DFT-PBE gives TiLuSc2O6 (#155) a density of 5.477 g cm⁻³, an average nearest-neighbor distance of 2.013 Å, an a of 5.560 Å, a c-axis lattice parameter of 13.89 Å and a mean bond length between the Lu site and its 3 nearest neighbours of 2.099 Å.
GLLB-SC predicts that ordered In0.5Al0.5N (#156) has a conduction-band effective mass of 0.19 m_e.
PET-MAD-S 1.6 (machine-learned potential) predicts that BaSrTiHfO6 (#82) (biaxially strained by +2% in the (110) plane, cell otherwise fixed) has an energy difference ΔE with respect to the unstrained lattice of 12.30 meV per atom and an average in-plane stress (tensile positive) of 6.757 GPa.
PBE+D3 predicts that ZnSiN2 (#160) has a cell volume per atom of 10.7 Å³ per atom.
SevenNet-0 (machine-learned potential) predicts that Mo5CrN6 (C2/m) (-3% biaxial strain in the (001) plane) has a cell volume per atom of 9.6 Å³ per atom.
HSE06@PBE predicts that Sn2OF2 (#12) (+0.5% equibiaxial strain in (001)) has a computed lowest direct bandgap of 3.403 eV.
DFT-PBE predicts that Sn2Si2CGe3 (R3m) (-3% biaxial strain in the (0001) plane, other dimensions held) has a density of states N(E) averaged over approximately E_F ± 0.2 eV of 0.129 states/eV per atom.
PET-OMAD-S (machine-learned potential) gives SrPbTi2O6 (#121) (+1% equibiaxial strain in (001)) a cell volume per atom of 12.0 Å³ per atom.
DFT (LDA) predicts that NbH (#139) (biaxially strained by +1.5% in the (001) plane, cell otherwise fixed) has a computed band gap of 0.00 eV.
DFT-PBEsol predicts that HfIn3N4 (#221) has a density of states N(E) averaged over approximately E_F ± 0.2 eV of 0.265 states/eV per atom, a G_H of 70.76 GPa, a Young's modulus E in the Hill approximation of 188.4 GPa, a second-order elastic constant C11 of 311.8 GPa, a second-order elastic constant C12 of 122.8 GPa and a second-order elastic constant C44 of 58.21 GPa.
hybrid DFT (HSE06) predicts that TaSbO5 (#63) has a computed lowest direct bandgap of 2.691 eV.
PET-MAD-S 1.6 (machine-learned potential) predicts that InBAl4N6 (P3m1) has a cell volume per atom of 10.5 Å³ per atom.
PET-OMat-S (machine-learned potential) gives Pd2Ni2SiGe3 (#6) (+1.5% equibiaxial strain in (001)) a cell volume per atom of 15.0 Å³ per atom.
PET-OMat-S (machine-learned potential) predicts that PbMgSeTe (#156) has an E_form of -0.66 eV per atom.
DFT-PBE gives GaSc4Al2N7 (#107) (+2.25% equibiaxial strain in (110)) a cell volume per atom of 10.9 Å³ per atom.
DFT-PBE gives RhCu (#194) an in-plane ρλ product of 5.417 10⁻¹⁶ Ω m² and a c-axis resistivity–mean free path product of 7.305 10⁻¹⁶ Ω m².